DFT results

Sr7Mo4O19 (C2/m) by r2SCANh (remark: without LO-TO splitting) -> top zone-centre optical mode 867 cm-1
NdCu3Fe4O12 (Im-3) by r2SCAN+U (remark: without LO-TO splitting) -> top zone-centre optical mode 594 cm-1
CaFe3Ti4O12 (Im-3) by r2SCAN+U (remark: without LO-TO splitting) -> top zone-centre optical mode 748 cm-1
Cu2MgSnS4 (I-42m) by r2SCAN+rVV10 (remark: without LO-TO splitting) -> top zone-centre optical mode 375 cm-1
Sr2MnTiO5 (Ima2) by r2SCAN+U (remark: without LO-TO splitting) -> top zone-centre optical mode 777 cm-1
Ge2TeS2 (Cc) by r2SCAN+rVV10 (remark: without LO-TO splitting) -> top zone-centre optical mode 410 cm-1
Tm3Al5O12 (Ia-3d) by HSE06+D3 (remark: without LO-TO splitting) -> top zone-centre optical mode 909 cm-1
Cu2HgSiTe3S (Cm) by r2SCAN+rVV10 (remark: without LO-TO splitting) -> top zone-centre optical mode 453 cm-1
Ca5(BO3)3F (Cm) by r2SCANh (remark: without LO-TO splitting) -> top zone-centre optical mode 1360 cm-1
Zr3SiO8 (I-42m) by PBE0 (remark: without LO-TO splitting) -> top zone-centre optical mode 854 cm-1
CaGeO3 wollastonite (P-1) by r²SCAN (remark: without LO-TO splitting) -> top zone-centre optical mode 930 cm-1
CuZn3InS5 (C222_1) by r2SCANh (remark: without LO-TO splitting) -> top zone-centre optical mode 354 cm-1
TlPbBr3 (Cmcm) by HSEsol (remark: without LO-TO splitting) -> top zone-centre optical mode 144 cm-1
KZn4Sb3O12 (R3) by HSE06 (remark: without LO-TO splitting) -> top zone-centre optical mode 730 cm-1
ThGeO4 (I4_1/a) by r²SCAN (remark: without LO-TO splitting) -> top zone-centre optical mode 774 cm-1
Cs5Te3 (I4/m) by HSEsol (remark: without LO-TO splitting) -> top zone-centre optical mode 180 cm-1